| Formula | Symmetry | System | Method | Remark | Formation energy [eV] |
|---|---|---|---|---|---|
| Ti-Ga-Sn compound Ti<sub>6</sub>GaSn<sub>2</sub> | No. 157 | neutral H<sub>i</sub>, 27-atom host supercell, chemical potentials taken from the elemental phases | HSE | doubtful: it includes the strain energy of another functional's geometry | -0.8 |
| Nb-W-Mo compound NbW<sub>6</sub>Mo | No. 123 | neutral Mo<sub>W</sub> (site 3 of 3), 32-atom host supercell, chemical potentials taken from the elemental phases | HSE | doubtful: it includes the strain energy of another functional's geometry | 0.0 |
| ordered Ba<sub>0.25</sub>Ca<sub>0.75</sub>Se | No. 194 | neutral Vac<sub>Se</sub> (next to 3 Ba and 3 Ca), 48-atom host supercell, chemical potentials taken from the elemental phases | MS0 | doubtful: it includes the strain energy of another functional's geometry | 4.7 |
| PtSnTa2Se8 | P3m1 | neutral Se vacancy (site 7 of 8), 36-atom cell, from the pure elements | r2SCAN+D3(BJ) | - | 2.8 |
| Ge2Si | I41/amd | neutral Ge vacancy, 30-atom cell, Ge-rich | GGA-PBEsol | - | 3.0 |
| Mg3La4 | P2/m | neutral La vacancy (15-fold site), 28-atom cell, Mg-rich | GGA-PBEsol | - | 1.7 |
| Zr2AlC | R-3m | neutral Al vacancy, 28-atom cell, from the pure elements | GGA-PBEsol | - | 2.0 |
| Nb5S2 | I4/mmm | neutral O interstitial, 35-atom cell, Nb-rich | GGA-PBEsol | - | -2.9 |
| Sr-Mg-Cu compound SrMgCu<sub>2</sub> | No. 194 | neutral Cu<sub>Mg</sub>, 32-atom host supercell, chemical potentials taken from the elemental phases | r²SCAN | - | 0.1 |
| cesium copper fluoride (Cs<sub>3</sub>CuF<sub>6</sub>) | No. 2 | neutral Vac<sub>F</sub> (site 3 of 3), 30-atom host supercell, chemical potentials taken from the elemental phases | HSE | doubtful: it includes the strain energy of another functional's geometry | 1.5 |
| ordered PbCdS<sub>1.5</sub>Te<sub>0.5</sub> | No. 6 | neutral Vac<sub>Cd</sub> (next to 3 S and 1 Te), 32-atom host supercell, chemical potentials taken from the elemental phases | GGA-PBEsol | doubtful | 2.1 |
| GaB<sub>2</sub>NAs<sub>2</sub> | No. 156 | neutral B<sub>Ga</sub>, 54-atom host supercell, chemical potentials taken from the elemental phases | PET-OMAD-S (machine-learned potential) | - | 1.5 |
| Cd3SnSe4 | P4/mmm | neutral Se-on-Cd antisite (site 1 of 2), 32-atom cell, from the pure elements | r2SCAN+rVV10 | doubtful: it includes the strain energy of another functional's geometry | 2.2 |
| RbTlC<sub>2</sub>O<sub>6</sub> | No. 148 | neutral He<sub>i</sub>, 40-atom host supercell, chemical potentials taken from the elemental phases | GGA-PBEsol | - | 0.2 |
| ScPtPdZn | I-4m2 | neutral Pt vacancy, 32-atom cell, from the pure elements | GGA-PBEsol | - | 2.5 |
| Ru-Ag-Sn compound RuAgSn<sub>4</sub> | No. 69 | neutral Ag<sub>Sn</sub> (site 1 of 2), 24-atom host supercell, chemical potentials taken from the elemental phases | HSE | doubtful: it includes the strain energy of another functional's geometry | 0.9 |
| Y-Pd-Ga compound Y<sub>2</sub>PdGa<sub>7</sub> | No. 115 | neutral Ga<sub>Y</sub>, 30-atom host supercell, chemical potentials taken from the elemental phases | MACE-MPA-0 (machine-learned potential) | doubtful: the cell's symmetry or starting geometry may have kept it from a lower structure | 2.5 |
| ordered Ga<sub>0.75</sub>Al<sub>0.25</sub>P<sub>0.5</sub>As<sub>0.5</sub> | No. 42 | neutral Vac<sub>As</sub>, 32-atom host supercell, chemical potentials taken from the elemental phases | GGA-PBEsol | - | 3.2 |
| lead tin bromide (Pb<sub>2</sub>SnBr<sub>6</sub>) | No. 166 | neutral Pb<sub>Br</sub> (site 2 of 3), 36-atom host supercell, chemical potentials taken from the elemental phases | HSE | doubtful: it includes the strain energy of another functional's geometry | 3.7 |
| Ga3AlN4 | R3m | neutral Ga vacancy (site 3 of 3), 32-atom cell, from the pure elements | GGA-PBEsol | - | 7.5 |
| calcium zinc gallium silicide (Ca<sub>2</sub>Zn<sub>3</sub>Ga<sub>4</sub>Si) | No. 115 | neutral Ga<sub>Zn</sub> (4-fold site), 30-atom host supercell, chemical potentials taken from the elemental phases | r2SCAN+SOC | doubtful: it includes the strain energy of another functional's geometry | 0.1 |
| ordered InP<sub>0.625</sub>As<sub>0.25</sub>Sb<sub>0.125</sub> | No. 38 | neutral H<sub>i</sub>, 32-atom host supercell, chemical potentials taken from the elemental phases | GGA-PBEsol | doubtful | 1.0 |
| Y-Ir-Ni-Ga compound Y<sub>2</sub>IrNi<sub>3</sub>Ga<sub>4</sub> | No. 115 | neutral Vac<sub>Ga</sub> (site 3 of 3), 30-atom host supercell, chemical potentials taken from the elemental phases | HSE | doubtful: it includes the strain energy of another functional's geometry | 2.1 |
| Hf2Pt9Ga | P4/mmm | neutral Pt vacancy (site 1 of 4), 24-atom cell, from the pure elements | r2SCAN+SOC | - | 1.3 |
| Cd<sub>5</sub>ZnS<sub>2</sub>Se<sub>4</sub> | No. 8 | neutral Zn<sub>i</sub>, 36-atom host supercell, chemical potentials taken from the elemental phases | PET-MAD-S 1.6 (machine-learned potential) | - | 1.8 |
| SrBeAsH | No. 129 | neutral Vac<sub>Be</sub>, 32-atom host supercell, chemical potentials taken from the elemental phases | r²SCAN | doubtful | 1.8 |
| Ca-Mg-Pd compound Ca<sub>3</sub>MgPd<sub>8</sub> | No. 1 | neutral Vac<sub>Ca</sub> (next to 4 Ca and 12 Pd), 36-atom host supercell, chemical potentials taken from the elemental phases | HSE | doubtful: it includes the strain energy of another functional's geometry | 2.4 |
| CaLaPt2Ni6B2 | P6/mmm | neutral La-on-Pt antisite, 36-atom cell, from the pure elements | BLYP | doubtful: it includes the strain energy of another functional's geometry | 2.3 |
| Fe-Ga compound Fe<sub>13</sub>Ga<sub>9</sub> | No. 12 | neutral Vac<sub>Fe</sub> (site 4 of 6), 44-atom supercell, Fe-rich conditions | MACE-MPA-0 (machine-learned potential) | - | 1.0 |
| potassium copper selenide (KCu<sub>3</sub>Se<sub>2</sub>) | No. 12 | neutral Vac<sub>Se</sub> (6-fold site), 36-atom host supercell, chemical potentials taken from the elemental phases | SCAN+rVV10 | doubtful: it includes the strain energy of another functional's geometry | 2.4 |
| Y-Hf-Ni compound YHf<sub>2</sub>Ni<sub>9</sub> | No. 12 | neutral Hf<sub>Ni</sub> (site 3 of 3), 36-atom host supercell, chemical potentials taken from the elemental phases | GGA-PBEsol | - | 1.0 |
| CaFe2Al3 | Cmcm | neutral Fe vacancy, 24-atom cell, from the pure elements | SOGGA | doubtful: it includes the strain energy of another functional's geometry | 1.8 |